Computed values

Si(100)-(2×1):Cl with one Cl on each dimer atom, etch step (*Si)2(*SiCl)Si• + CH3Cl(g) → (*Si)2(*SiCl)SiCl + CH3(g) (the dangling bond taking Cl from CH3Cl), 1.18 nm² surface cell by r2SCAN+rVV10 (remark: this method missed its lab check on barriers; semilocal DFT tends to lower or remove radicals' barriers) → barrier height measured from the adsorbed state 0.21 eV, relative energy of the transition state, with the separated reactants as zero -0.06 eV, reverse barrier from the adsorbed products 0.61 eV, overall activation energy with desorption included, taken as the largest climb from any state to a later one 0.21 eV
dried a-SiO2 with strained, exposed Si sites and 1.4 free OH/nm², reaction SnCl4 → SnCl3* + Cl* (opening one of the surface's Si-O bonds), 1.45 nm² supercell by rev-vdW-DF2//r2SCAN+rVV10 (remark: r2SCAN+rVV10 missed its lab check on barriers; an unconfirmed saddle; one patch of a glass that a learned potential made; the slab has a lower form) → barrier height measured from the adsorbed state 0.61 eV, transition-state level, with the zero of energy at the separated reactants -0.09 eV